DFT results

Measurements on CoSi2 (Fm-3m) find a bulk modulus of 158 GPa (298 K, 660 Å film on Si(100), from fitted C11 and C12, Brillouin scattering). r2SCAN gives CaF2-type CoSi2 an incompressibility of 199 GPa.
HSE06 predicts that cubic HfNiAgAl intermetallic (No. 216) has an incompressibility of 128 GPa.
MACE-MPA-0 (machine-learned potential) gives monoclinic barium iridium oxide (Ba2Ir3O8) (No. 12) an incompressibility of 101 GPa.
PET-OMat-S (machine-learned potential) predicts that orthorhombic CoPS (No. 29) has an incompressibility of 151 GPa.
SevenNet-0 (machine-learned potential) gives tetragonal magnesium bismuth oxide (MgBi2O6) (No. 113) an incompressibility of 110 GPa.
PET-MAD-S 1.6 (machine-learned potential) predicts that AgPd2Zn (P4/mmm) (started as Cmmm) has an incompressibility of 131 GPa.
r2SCAN predicts that trigonal zirconium niobium aluminum carbide (Zr3NbAl2C2) (No. 156) (cell parameters taken from Zr3NbIn2C2) has an incompressibility of 104 GPa.
PBEsol gives monoclinic bismuth selenide (Bi4Se3) (No. 12) an incompressibility of 32 GPa.
PBEsol predicts that La2GaAl4Si (Amm2) has an incompressibility of 73 GPa.
PBEsol gives LuNi2 Laves phase (No. 227) an incompressibility of 147 GPa.
MACE-MPA-0 (machine-learned potential) gives tetragonal iron cobalt germanide (FeCo2Ge) (No. 123) an incompressibility of 202 GPa.
MACE-MPA-0 (machine-learned potential) predicts that orthorhombic Sc3Ti3Rh4In6 intermetallic (No. 38) has an incompressibility of 101 GPa.
PET-OMat-S (machine-learned potential) gives orthorhombic La2RhPdB2N2 (No. 21) an incompressibility of 148 GPa.
PBEsol gives hexagonal Mo3Ir2Ni intermetallic (No. 187) an incompressibility of 302 GPa.
MACE-MPA-0 (machine-learned potential) predicts that BeCu2SiTe4 (I-42m) has an incompressibility of 55 GPa.
MACE-MPA-0 (machine-learned potential) predicts that cubic hafnium sulfide (Hf4S) (No. 221) has an incompressibility of 150 GPa.
MACE-MPA-0 (machine-learned potential) gives Cd2InSn (P21/m) an incompressibility of 36 GPa.
r2SCAN predicts that orthorhombic CoPt intermetallic (No. 62) has an incompressibility of 233 GPa.
r2SCAN gives Y2Zn2Cu (C2/m) an incompressibility of 72 GPa.
SevenNet-0 (machine-learned potential) predicts that BaZrHf2O7 (C2) has an incompressibility of 124 GPa.
PET-OMAD-S (machine-learned potential) gives Hg3Be2Se4Te (Imm2) an incompressibility of 50 GPa.
r2SCAN gives tetragonal Pt2CuZn intermetallic (No. 139) an incompressibility of 200 GPa.
PET-MAD-S 1.6 (machine-learned potential) predicts that rhombohedral HgCd4SSe4 (No. 160) has an incompressibility of 50 GPa.
EAM (force field) predicts that Ti2TaMo5 (P4/mmm) has an incompressibility of 209 GPa.
r2SCAN predicts that Sc2CuGe3 (P-6m2) has an incompressibility of 90 GPa.
PBEsol gives hexagonal hafnium copper silicide (HfCuSi) (No. 194) an incompressibility of 159 GPa.
r²SCAN+D3(BJ) gives P2Te3 (C2/m) an incompressibility of 36 GPa.
SevenNet-l3i5 (machine-learned potential) gives Sn7S2SeTe4 (R3m) an incompressibility of 34 GPa.
SevenNet-0+D3(BJ) (machine-learned potential) gives CsZnCoH6 (P312) an incompressibility of 25 GPa.
r²SCAN+D3(BJ) gives hexagonal SbSeBr (No. 186) (cell parameters taken from SbSeCl) an incompressibility of 40 GPa.
PET-OMat-S (machine-learned potential) predicts that rhombohedral copper aluminum manganese selenide (CuAl4MnSe8) (No. 160) has an incompressibility of 70 GPa.
PBEsol predicts that ZrCrSb (Pnma) has an incompressibility of 123 GPa.